compound; space group; system; functional; remark; result
dehydrated a-SiO2 surface carrying free OH groups (1.4 per nm²) alongside strained, exposed Si atoms; -; "surface Si atom (bonded to 3 O, and to N of the adsorbate; 1.4 Å below the adsorbate-free surface's top heavy atom) beside reacted Mo(NMe2)4 (split into C6H18MoN3 (on O) and C2H6N (on Si)), at a coverage of 0.69/nm²"; r2SCAN ΔSCF on r2SCAN+rVV10 geometries; "its lab check passed, but had no case like this; one small patch, and a learned potential made the glass; the surface is metastable, as it has a lower form; other products may be lower; less sure, as electrons probably drifted into a level that the hole pulls down"; "core-level Si 2p3/2 binding energy (from the vacuum level of the adsorbate-free surface, calibrated to one measured line) 108.18 eV; core-level Si 2p3/2 binding-energy shift (relative to the substrate's own line) -0.64 eV; final-state (screening) part of the Si 2p3/2 shift (relative to the substrate's own line) -0.29 eV"
monoclinic hafnium dioxide; -; In dopant on a Hf site (In_Hf), charge 0, spin 1/2, about C1 symmetry, nucleus: Hf with 7 O at 2.05 to 2.25 Å, 2.11 Å from the atom with the most spin; HSE; "a lower, rearranged state exists; the isotropic part lacks core polarization"; "isotropic ¹⁷⁷Hf hyperfine coupling a -15.9 MHz; axial ¹⁷⁷Hf hyperfine coupling b (A∥ = a + 2b) -0.65 MHz"
the gas-phase dissociation InFBr → InBr + F; -; -; CCSD(T)//ωB97X-D3(BJ); not checked against measurements; bond dissociation energy at 0 K 2.72 eV
4H-SiC; P63mc; Ti on Si's site next to interstitial O, 4H polytype, charge -2, Cs symmetry, atom: the defect's O, with 3 Si and 1 Ti as neighbours; r²SCAN; -; "single-atom (Einstein) wavenumber (stiffest axis, with all other atoms held) 679 cm-1; single-atom (Einstein) wavenumber (middle axis, with all other atoms held) 608 cm-1; single-atom (Einstein) wavenumber (softest axis, with all other atoms held) 576 cm-1"
MoCpN(CO)2 adsorbed on Mo(110); -; -; rev-vdW-DF2; -; "shortest bond from adsorbate Mo to surface Mo 2.83 Å; shortest bond from adsorbate C to surface Mo 2.19 Å; shortest bond from adsorbate O to surface Mo 2.13 Å; shortest bond from adsorbate N to surface Mo 1.98 Å; longest Mo-C bond length within the adsorbate 2.36 Å; longest C-C bond length within the adsorbate 1.43 Å"
an isolated pair of neutral N and Ne atoms; -; lowest electronic state found; scalar-relativistic r2SCAN; -; "highest occupied orbital energy (0.07 Å apart) -7.67 eV; highest occupied orbital energy (0.1 Å apart) -7.33 eV; highest occupied orbital energy (0.125 Å apart) -7.22 eV; highest occupied orbital energy (0.15 Å apart) -7.17 eV; highest occupied orbital energy (0.2 Å apart) -7.06 eV; highest occupied orbital energy (0.25 Å apart) -5.46 eV"
gas-phase reaction Hacac → CH3CCC(CH3)O + H2O; -; Hacac: acetylacetone (enol); rev-vdW-DF2//PBE0-D3(BJ); the same calculation in ωB97M-V missed its lab check on main-group barriers; activation enthalpy at 298 K (one step) 354.1 kJ/mol
hydrolytic cleavage of the silicon–oxygen bond of the SiO2 model compound SiF3-OSiH3 facilitated by aqueous HF; -; 3 additional explicit water molecules, 1 M etchant, associative mechanism; ωB97M-V/SMD//B3LYP-D4; "this method missed its lab check; in ωB97M-V/SMD it lies below a neighboring minimum, so is no barrier from that side"; Gibbs energy of the third transition state relative to the separated reactants (2 H transfers, 25 °C) 33.8 kJ/mol
amorphous In-Ga oxide (In:Ga = 1:1); -; "Ga atom (bonded to 4 O; 3.94 Å from the defect) at an O vacancy holding one H (charge -1; as H on metal; the missing O was bonded to 1 In and 2 Ga; nearest metals Ga at 1.9 Å, Ga at 2.1 Å, In at 2.2 Å, In at 3.5 Å and Ga at 3.7 Å)"; HSE06 on r2SCAN geometries; "such values missed their lab check; a learned potential made the glass; metals trap two of the electrons, and in HSE06 such forms are almost never as stable as charge +1"; quadrupole coupling C_Q of ⁷¹Ga 9.2 MHz
tetragonal rutile stannic oxide; -; Mo interstitial defect (Mo_i); r2SCAN with HSE06 band edges; "a lower state may be missing; an unsure finite-size correction; a charge may not be stable; the guest may have taken a host atom's site"; "zero phonon line (electron capture at charge +4) 1.45 eV; relaxation energy (electron capture at charge +4) 0.99 eV"
zinc-blende GeSi; F-43m; Pb dopant on a Ge site (Pb_Ge), modeled as ordered, uncharged defects at 1E20/cm³; PBEsol (partly with r2SCAN force constants) + T-matrix and Boltzmann transport; "the same calculation in r2SCAN missed its lab check; the real, disordered material conducts heat much less well"; "mean phonon-defect scattering rate from the force-constant change alone (0.5 THz) 0.0020 ns⁻¹; mean phonon-defect scattering rate from the force-constant change alone (1 THz) 0.033 ns⁻¹; mean phonon-defect scattering rate from the force-constant change alone (1.5 THz) 0.24 ns⁻¹; mean phonon-defect scattering rate from the force-constant change alone (2 THz) 3.7 ns⁻¹; mean phonon-defect scattering rate from the force-constant change alone (3 THz) 37 ns⁻¹; mean phonon-defect scattering rate from the force-constant change alone (4 THz) 26 ns⁻¹"
hydroxylated wurtzite ZnO(0001), with 5.6 bridging OH per nm²; -; reaction aniline → NHPh* + H* (by N-H scission), 1.08 nm² cell, gas at 10 Pa; transition-state theory on optB88-vdW//r2SCAN+rVV10; "r2SCAN+rVV10 missed its lab check on sticking probabilities; includes a rearrangement of the surface; the polar slab has an unscreened field; the product can fall back, so it assumes a further step that takes 1 s"; "log10 of the net rate per site in s⁻¹, ignoring competing reactions (150 °C) -3.8; log10 of the net rate per site in s⁻¹, ignoring competing reactions (250 °C) -3.4; log10 of the net rate per site in s⁻¹, ignoring competing reactions (350 °C) -4.8; log10 of the net rate per site in s⁻¹, ignoring competing reactions (450 °C) -6.1"
the first intermediate in the aqueous cleavage of the Si-N bond of Si(NH2)3-N(CH3)SiH3 (a cluster model of SiCN) by HF with H3O⁺; -; "3 further explicit waters, etchant at 1 mol/L, its parts already together, associative path; at this point: adduct"; ωB97M-V/SMD//B3LYP-D4; -; "Si-N Wiberg bond order (bond to the leaving group) 0.75; intrinsic atomic orbital charge on the central Si 1.79 e; intrinsic atomic orbital charge on the leaving N -1.03 e; Si-F Wiberg bond order (new bond) 0.58"
Dy-doped, O-deficient anatase TiO2 (2 Dy_Ti + 1 V_O in 16 f.u.); -; most stable of the configurations tested, unstressed, P1 space group; r2SCAN+rVV10; "not checked against measurements; the anatase cell is probably only metastable"; "shortest lattice constant 3.805 Å; middle lattice constant 3.807 Å; longest lattice constant 9.918 Å; volume per formula unit 35.92 Å³; largest displacement from an ideal site 0.58 Å"
gas-phase reaction Sn(tBu)(NMe2)3 → SnH(tBu)(NMe2)2 + MeN=CH2; -; -; CCSD(T)//PBE0-D3(BJ); not checked against measurements; reaction enthalpy at 298 K 97.2 kJ/mol
bare (110)-oriented tungsten surface; -; "surface W atom (bonded to 10 W, and to C and Pt of the adsorbate; 0.1 Å above the adsorbate-free surface's top heavy atom) beside reacted Pt(MeCp)Me3 (split into C8H13Pt (on W) and CH3 (on W)), at a coverage of 0.88/nm²"; PBEsol ΔSCF on r2SCAN+rVV10 geometries; "its lab check passed, but had no case like this; other products may be lower"; "core-level W 4f7/2 binding energy (from the Fermi level, calibrated to one measured line) 31.44 eV; core-level W 4f7/2 binding-energy shift (relative to the substrate's own line) 0.05 eV"